| Crystal | Symmetry | Functional | Direct absorption coefficient at 589 nm [per μm] | Limiting efficiency of a 0.5-micrometre-thick solar cell based on the direct absorption spectrum [%] |
|---|---|---|---|---|
| V$_{2}$HfNa$_{3}$S$_{6}$ | C2/m | r²SCAN shifted to the HSE06 gap | 0.23 | 21.5 |